DFT results

Formula & Case & Method & Remark & Initial-state O 1s binding-energy shift (relative to its element's mean in the defect-free film) [eV] & Initial-state O 1s binding-energy shift (relative to the same atom without the defect) [eV] \\
\hline
amorphous InGaZnO4 & O atom (bonded to 2 In and 1 Zn; 2.64 Å from the defect) at an O vacancy holding two H (charge 0; as two H on metals; the missing O was bonded to 1 Ga and 3 Zn; nearest metals Zn at 1.7 Å, Zn at 1.9 Å, Zn at 2.5 Å, Ga at 3.1 Å and In at 3.4 Å) & r²SCAN & not checked against measurements; a learned potential made the glass; with the core hole its sign may differ & -0.67 & -0.32 \\